{"compound": "CaAg2TiF8", "space_group": "No. 10", "method": "r²SCAN", "B0 [GPa]": 27}
{"compound": "Tl3Pu2TiS6", "space_group": "No. 12", "method": "r²SCAN", "hole eff. mass (7° from [101]) [m_e]": 3.6, "mh* (∥ b) [m_e]": 5.5, "mh* along [10−1] [m_e]": 14}
{"compound": "YPt3Al2", "space_group": "No. 194", "method": "r²SCAN", "mean Bader charge on yttrium atoms [e]": 1.86, "mean Bader charge on platinum atoms [e]": -1.98, "mean Bader charge on aluminum atoms [e]": 2.04}
{"compound": "Ca2SnGeN4", "space_group": "No. 31", "method": "r²SCAN", "conduction-band effective mass [m_e]": 0.22}
{"compound": "Cs4PaU3O12", "space_group": "No. 229", "method": "r2SCAN+U", "magnetic moment [μ_B/atom]": 0.00}
{"compound": "SrZnOTe", "space_group": "No. 62", "method": "r²SCAN", "band gap pressure coefficient [meV/GPa]": 88.4, "theoretical band gap volume deformation potential [eV]": -4.42, "theoretical direct-gap volume deformation potential aV [eV]": -4.42, "bulk modulus B [GPa]": 50.0}
{"compound": "Y3CrPt12", "space_group": "No. 123", "method": "r²SCAN", "mean Bader charge on yttrium atoms [e]": 1.80, "mean Bader charge on chromium atoms [e]": 1.19, "mean Bader charge on platinum atoms [e]": -0.55}
{"compound": "Ra3MnN3", "space_group": "P63/m", "method": "r2SCAN+rVV10", "mean Bader charge on radium atoms [e]": 1.23, "mean Bader charge on manganese atoms [e]": 0.96, "mean Bader charge on nitrogen atoms [e]": -1.52}